Calculated properties

Crystal & Space group & System & Theory & Remark & Result \\
\hline
Fe₅Rh & - & (100)-oriented slab, t ≈ 13 Å, outermost Fe atoms replaced with Ni & r2SCAN & - & N(E) within ~0.2 eV of EF 0.674 states/eV per atom; spin polarization near the Fermi level -63.67 %; max. atomic spin moment ms 2.914 μ_B \\
rhombohedral Sc₃Pt₄In(101̄0) & R3̄m & t_film = 4.0 Å & HSE12s & - & N(E) within ~0.2 eV of EF 0.464 states/eV per atom \\
Nb2Co2In & P4/mbm & - & BLYP & - & N(E) within ~0.2 eV of EF 0.740 states/eV per atom \\
tetragonal WCo₂Al(110) & P4/mmm & t_film = 5.7 Å & HSE06 & - & N(E) within ~0.2 eV of EF 0.528 states/eV per atom \\
tetragonal ZrV₄Ru₅(110) & P4/mmm & t_film = 8.4 Å & GAM & - & N(E) within ~0.2 eV of EF 1.082 states/eV per atom \\
rhombohedral LaIrAs₂ & R3̄m & - & PBEsol & doubtful & N(E) within ~0.2 eV of EF 0.069 states/eV per atom \\
trigonal Sc₃Sb₂S & P3̄m1 & - & r2SCAN & - & N(E) within ~0.2 eV of EF 0.331 states/eV per atom \\
MgHfZn2 & Fm-3m & (110) surface, 9.1 Å film & SOGGA & doubtful & N(E) within ~0.2 eV of EF 0.618 states/eV per atom \\
tetragonal CaCu₂As₂ & P4/nmm & - & HSEsol & - & N(E) within ~0.2 eV of EF 0.230 states/eV per atom \\
hexagonal YbNiAl & P6̄2m & - & PBEsol & - & N(E) within ~0.2 eV of EF 1.464 states/eV per atom \\
SrPdSi3 & I4mm & (100) surface, 10.7 Å film & optPBE-vdW & doubtful & N(E) within ~0.2 eV of EF 0.370 states/eV per atom \\
NiAu3 & P4/mmm & (110) surface, 8.2 Å film & PBEsol & doubtful & N(E) within ~0.2 eV of EF 1.052 states/eV per atom \\
tetragonal Ti₅Au₂Al(100) & I4/mmm & t_film = 4.0 Å & HSEsol & - & N(E) within ~0.2 eV of EF 0.938 states/eV per atom \\
monoclinic RhAg₂F₈(100) & C2/m & t_film = 9.6 Å & r²SCAN-L & - & N(E) within ~0.2 eV of EF 0.623 states/eV per atom; spin polarization near the Fermi level -57.83 %; max. atomic spin moment ms 1.005 μ_B \\
tetragonal Mg₄ZrAg₅ & P4/mmm & - & mBEEF & - & N(E) within ~0.2 eV of EF 0.447 states/eV per atom \\
AuCu & R-3m & (11-20) surface, 12.7 Å film & HSE06 & - & N(E) within ~0.2 eV of EF 0.253 states/eV per atom \\
CoNi2Te2 & Ibam & (010) surface, 20.7 Å film & r2SCAN & - & N(E) within ~0.2 eV of EF 0.630 states/eV per atom \\
monoclinic ScPd₆Ga₂ & C2/m & - & rev-vdW-DF2 & - & N(E) within ~0.2 eV of EF 0.416 states/eV per atom \\
cubic ThAu₂In(110) & Fm3̄m & t_film = 7.5 Å & r2SCAN & doubtful & N(E) within ~0.2 eV of EF 0.636 states/eV per atom \\
ZrRuNiIn & F-43m & (110) surface, 9.0 Å film & BEEF-vdW & - & N(E) within ~0.2 eV of EF 0.630 states/eV per atom \\
β-TcCl₃ & - & freestanding sheet, 3L & LDA & - & N(E) within ~0.2 eV of EF 1.042 states/eV per atom \\
Au₃Cu & - & (0001)-oriented slab, film thickness ca. 12 Å, {0001} surface in the underlying hexagonal setting, Zn substitution at the outermost Au positions & r2SCAN & doubtful & N(E) within ~0.2 eV of EF 0.314 states/eV per atom \\
hexagonal Mg₃Y₃IrPt₂ & P6̄2m & - & r2SCAN & - & N(E) within ~0.2 eV of EF 0.620 states/eV per atom \\
monoclinic CoCu₂(001) & P2/m & t_film = 18.5 Å & PBEsol & - & N(E) within ~0.2 eV of EF 0.949 states/eV per atom; spin polarization near the Fermi level -63.93 %; max. atomic spin moment ms 1.607 μ_B \\